When Ba₃Nb₃₂VO₅₆ [P1] is calculated with r2SCAN, the average volume per atom is 13 A^3/atom.